Formula & Case & Functional & Remark & Result \\
\hline
aqueous scission of the Si-Si bond in SiH(OH)-Si by water, assisted by NH$_{3}$, on the edge of a 10-atom silicon cage terminated with H, a cluster model of Si (100) & direct mechanism with no adduct intermediate, 3 additional explicit waters, etchant concentration 1 mol/L & ωB97M-V/SMD//B3LYP-D4 & this method missed its lab check & Gibbs energy of the reactant complex relative to the separated reactants (25 °C) 19.5 kJ/mol; Gibbs energy of the first transition state relative to the separated reactants (Si-O forms, Si-Si breaks and H transfer, 25 °C) 47.3 kJ/mol; Gibbs energy of the intermediate relative to the separated reactants (with the bond broken and a new group on the center, 25 °C) 15.6 kJ/mol; Gibbs energy of the second transition state relative to the separated reactants (H transfer, 25 °C) 34.9 kJ/mol; Gibbs energy of the product complex relative to the separated reactants (25 °C) -59.2 kJ/mol \\
Ge–Ge bond scission in the Ge model cluster GeH$_{2}$(GeH$_{3}$)–GeH$_{3}$ by F⁻(aq) & direct mechanism with no adduct intermediate, 2 additional explicit waters, etchant concentration 1 mol/L & ωB97M-V/C-PCM//B3LYP-D4 & this method missed its lab check & Gibbs energy of the reactant complex relative to the separated reactants (25 °C) 42.8 kJ/mol; Gibbs energy of the first intermediate relative to the separated reactants (with the bond broken and a new group on the center, 25 °C) 123.5 kJ/mol; Gibbs energy of the second intermediate relative to the separated reactants (with the bond broken and a new group on the center, 25 °C) 115.2 kJ/mol; Gibbs energy of the third transition state relative to the separated reactants (H transfer, 25 °C) 135.5 kJ/mol; Gibbs energy of the product complex relative to the separated reactants (25 °C) 59.9 kJ/mol \\
aqueous cleavage of the Ge-Ge bond of Ge(OGeH3)(GeH3)2-GeH3 (a cluster model of germanium under its native oxide) by water & associative pathway in pure water, 3 extra explicit H2O & r²SCAN-D4/SMD//B3LYP-D4 & this method missed its lab check & Gibbs energy of the reactant complex relative to the separated reactants (25 °C) 9.6 kJ/mol; Gibbs energy of the first intermediate relative to the separated reactants (adduct, 25 °C) 117.7 kJ/mol; Gibbs energy of the second transition state relative to the separated reactants (Ge-Ge breaks, 25 °C) 133.3 kJ/mol; Gibbs energy of the second intermediate relative to the separated reactants (with the bond broken and a new group on the center, 25 °C) 124.3 kJ/mol; Gibbs energy of the product complex relative to the separated reactants (25 °C) 19.0 kJ/mol \\
reaction of H$_{2}$O$_{2}$ with GaCl$_{2}$(H$_{2}$O)–OGa(OH)$_{2}$(H$_{2}$O) (model compound for Ga$_{2}$O$_{3}$) in water that cleaves the Ga–O linkage but not the reagent's O–O bond & plus 3 explicit H2O, etchant conc. 1 M, route beginning with attachment of the incoming group to the metal & r²SCAN-D4/SMD//B3LYP-D4 & this method missed its lab check; includes the metal's uptake of water; the metal may hold too few waters; forms with a further bridge, which can be much lower, were left out & Gibbs energy of the reactant complex relative to the separated reactants (25 °C) -15.4 kJ/mol; Gibbs energy of the first transition state relative to the separated reactants (Ga-O forms and H transfer, 25 °C) -1.2 kJ/mol; Gibbs energy of the intermediate relative to the separated reactants (with the bond whole and a new group other than water on the metal, 25 °C) -16.6 kJ/mol; Gibbs energy of the second transition state relative to the separated reactants (Ga-O breaks, 25 °C) 16.6 kJ/mol; Gibbs energy of the product complex relative to the separated reactants (25 °C) -3.5 kJ/mol \\
aqueous cleavage of the Ge-S bond of Ge(OH)3-SGeH3 (a cluster model of sulfur-passivated germanium) by H3PO4 & associative pathway, 3 additional explicit waters, etchant concentration 1 mol/L & r²SCAN-D4/SMD//B3LYP-D4 & this method missed its lab check & Gibbs energy of the reactant complex relative to the separated reactants (25 °C) 13.6 kJ/mol \\
aqueous OH⁻ etching of the Ge-O bond of Ge(OH)$_{3}$-OH & associative pathway, 3 additional explicit waters, etchant concentration 1 mol/L & DLPNO-CCSD(T)/CBS//B3LYP-D4 plus ωB97M-V/SMD solvation & this method missed its lab check & Gibbs energy of the reactant complex relative to the separated reactants (25 °C) -7.2 kJ/mol; Gibbs energy of the first transition state relative to the separated reactants (Ge-O forms and H transfer, 25 °C) 34.8 kJ/mol; Gibbs energy of the intermediate relative to the separated reactants (adduct, 25 °C) -4.4 kJ/mol; Gibbs energy of the second transition state relative to the separated reactants (Ge-O breaks and 2 H transfers, 25 °C) 35.1 kJ/mol; Gibbs energy of the product complex relative to the separated reactants (25 °C) -6.9 kJ/mol \\